* (110)-oriented Se₄Sn₃ surface in No. 12, 3.8 Å film: DFT (LDA) conduction band minimum below the vacuum level 4.7 eV
* (110)-oriented H₆K₂Mn surface in No. 225, 5.7 Å film: DFT (r2SCAN) conduction band minimum below the vacuum level 2.4 eV
* (100)-oriented Be₂P₂Ra surface in No. 139, 9.4 Å film: HISS conduction band minimum below the vacuum level 3.5 eV
* FeSeS in P213, (001) surface, 11.0 Å film: DFT (PBEsol) conduction band minimum below the vacuum level 4.5 eV
* (100)-oriented Hg₄MgSe₅ surface in No. 119, 6.5 Å film: AM05 conduction band minimum below the vacuum level 4.1 eV
* (110)-oriented Cd₂SeTe surface in No. 122, 8.9 Å film: DFT (LDA) conduction band minimum below the vacuum level 4.5 eV
* aragonite (CCaO₃), (001) surface, 4.0 Å film: DFT (PBEsol) conduction band minimum below the vacuum level 1.3 eV
* (010)-oriented Ag₂CdGeSe₃Te surface in No. 8, 4.2 Å film: GAM conduction band minimum below the vacuum level 3.7 eV
* (11-20)-oriented CaClNSr surface in No. 160, 11.2 Å film: revTPSS conduction band minimum below the vacuum level 1.4 eV
* (001)-oriented FeGeHf surface in No. 129, 6.2 Å film: DFT (PBEsol) conduction band minimum below the vacuum level 3.2 eV
* (11-20)-oriented HKS surface in No. 160, 9.8 Å film: mBEEF conduction band minimum below the vacuum level 1.6 eV
* Br₂S₂Zr, chlorine atom occupying a bromine lattice site (Cl_{Br}) in a sheet, 6.25% Cl: TASK (remark: doubtful: the result may have an error that comes from the set-up or the analysis) conduction band minimum below the vacuum level 4.2 eV
* (100)-oriented Ba₂Bi₂Mg surface in No. 36, 5.0 Å film: hybrid DFT (HSE06) conduction band minimum below the vacuum level 1.6 eV
* InAlSe2 in P-1, (010) surface, 5.0 Å film: DFT (r2SCAN) conduction band minimum below the vacuum level 3.6 eV
* (11-20)-oriented ErKTe₂ surface in No. 166, 4.4 Å film: DFT (PBEsol) conduction band minimum below the vacuum level 4.9 eV
* (100)-oriented BeHgS₂ surface in No. 31, 7.4 Å film: DFT (r2SCAN) conduction band minimum below the vacuum level 4.1 eV
* NiO₂ in No. 186, 2D sheet, 3 layers: optPBE-vdW conduction band minimum below the vacuum level 7.4 eV
* Mn2GeBr6 in C2/m, sheet, 2 layers: HISS conduction band minimum below the vacuum level 3.1 eV
* (001)-oriented RuSeTe surface in No. 198, 9.2 Å film: DFT (r2SCAN) conduction band minimum below the vacuum level 4.3 eV
* (010)-oriented Al₅As₂P₂Sb surface in No. 8, 6.0 Å film: BEEF-vdW conduction band minimum below the vacuum level 5.2 eV
* AgMgRbTe₂, (100) surface slab, about 9 Å thick, with S for the outermost Te: DFT (PBEsol) conduction band minimum below the vacuum level 2.8 eV
* SnS in I4/m, (110) surface, 11.8 Å film: DFT (LDA) conduction band minimum below the vacuum level 4.2 eV [observed: SnS (Pnma): electron affinity = 3.65 eV (single crystal, 300 K, XPS and IPES)]
* Ba3GeO in Pnma, (001) surface, 14.9 Å film: HISS conduction band minimum below the vacuum level 1.3 eV
* (010)-oriented monoclinic Cu₂S₃Si surface, 16.6 Å film: DFT (r2SCAN) conduction band minimum below the vacuum level 4.6 eV